When the gas-phase reaction Ta(OMe)5 + H2 → TaH(OMe)4 + MeOH is calculated with PBE0-D3(BJ) (remark: not checked against measurements; the saddle lies below the separated products), the one-step activation enthalpy at 298 K relative to the separated reactants is 99.1 kJ/mol and the entropy of the transition state relative to the separated reactants at 298 K and 1 bar, single step is -125 J/(mol K). We ran r²SCAN on an O atom (bonded to 1 In, 1 Ga and 1 Zn; 2.76 Å from the defect) at an O vacancy holding one H (charge +1; as H on metal; the missing O was bonded to 1 In, 2 Ga and 1 Zn; nearest metals Ga at 2.0 Å, Ga at 2.0 Å, Zn at 2.1 Å, In at 2.4 Å and Zn at 3.7 Å) in low-density amorphous InGaZnO4 (5.24 g/cm³) (remark: such values missed their lab check; a learned potential made the glass; the structure isn't a minimum in HSE06) and found that its ¹⁷O QCC (C_Q) is -2.57 MHz and its EFG asymmetry parameter η is 0.60. When a Cl atom (bonded to 2 Al; one of 2 alike) of gaseous chlorodimethylaluminium dimer ([AlMe2Cl]2) (single molecule in vacuum) is calculated with r²SCAN+rVV10, the Cl–Al bond length is 2.31 Å. We ran CCSD(T)//ωB97X-D3(BJ) on the F⁻ + SiHBr2⁺ ion-pair channel of gas-phase SiHFBr2 under electron impact (remark: not checked against measurements) and found that its thermodynamic threshold (T = 0 K) is 10.81 eV. We ran HSE06 ΔSCF on r²SCAN+rVV10 geometries on a surface Si atom (bonded to 4 N; 2.9 Å below the surface's top heavy atom; one of 9 alike) of (0001) face of beta-Si3N4 bearing 6.0 NH2 and 6.0 NH species per square nanometre (remark: its lab check passed, but had no case like this) and found that its Si 2p3/2 core-electron binding energy (CEBE) relative to vacuum after calibration to a single measured line is 104.72 eV. When an ordered monolayer of the thiol C12H26S (R-SH → RS* + ½ H2, R = dodecyl) on (110) face of bare tungsten (molecules packed at 4.72 per nm², 1 to a cell) is calculated with r²SCAN+rVV10 on rev-vdW-DF2 geometries (remark: not checked against measurements), the ΔE_rxn per molecule (vs uncoated surface + gas, negative if favourable) is -3.54 eV and the substrate workfunction (WF) before SAM deposition is 5.02 eV. We ran r²SCAN ΔSCF on an O dopant on a C site in 4H-CSi (4H polytype, charge +2, on the C site with 4 Si at 1.88 to 1.90 Å, atom: C with 4 Si at 1.84 to 1.93 Å, 3.1 Å from the defect) (remark: such values missed their lab check) and found that its ΔEB(C 1s) relative to the same site in the perfect lattice is 0.98 eV, its C 1s core-level shift with respect to the site-averaged pristine bulk value is 1.01 eV, its initial-state component of the carbon 1s XPS chemical shift, referenced to the same crystallographic site in the defect-free host is 0.98 eV and its final-state contribution to the C 1s core-level shift relative to the same site in the perfect crystal is 0.00 eV. We ran r²SCAN on r²SCAN+rVV10 geometries on a surface F atom (bonded to Si, and to Hf of the adsorbate; level with the adsorbate-free surface's top heavy atom; one of 2 alike) beside reacted HfCl4 (split into Cl3FHf (with F from the slab, on F) and Cl (on Si)) on F-terminated Si(100)-(2×1) (one F per dimer atom) (surface coverage 0.85 nm⁻²) (remark: other products may be lower) and found that its ground-state Bader charge of F is -0.87 e, its final-state Bader charge of F, including the core-hole charge is -0.09 e and its range of initial-state F 1s core-level shifts among like atoms (max − min) is 0.11 eV.